{"compound": "Ta2SrPbO6", "space_group": "P4/mmm", "system": "+1.5% (110) biaxial strain", "method": "PET-OMAD-S (machine-learned potential)", "energy relative to the unstrained cell [meV/atom]": 4.691, "mean in-plane stress, positive in tension [GPa]": 3.734}